According to r2SCAN, FrNa<sub>2</sub>Bi (space group Pmmn) has a V/N of 42.3 Å3/atom.

According to r2SCAN+SOC, LiZrRhPb (space group F-43m) has a V/N of 17.3 Å3/atom.

According to PBEsol, Ga3PAsSb (space group Cmc21) has a V/N of 23.5 Å3/atom.

According to PET-MAD-S 1.6 (machine-learned potential), AlGa<sub>3</sub>NPAs<sub>2</sub> (space group Cm) has a V/N of 18.7 Å3/atom.

According to MACE-MPA-0 (machine-learned potential), Zn2HfSnO6 (space group P21/c) has a V/N of 11.5 Å3/atom.

According to r2SCAN, CsKSr2STe2 (space group Cm) has a V/N of 40.5 Å3/atom.

At the MACE-MPA-0 (machine-learned potential) level, Ca<sub>2</sub>Hg<sub>2</sub>Zn<sub>3</sub>S<sub>7</sub> (space group Cm) shows a V/N of 25.0 Å3/atom.

At the LDA level, Mg<sub>2</sub>AgF<sub>5</sub> (space group Cmcm) shows a V/N of 11.9 Å3/atom.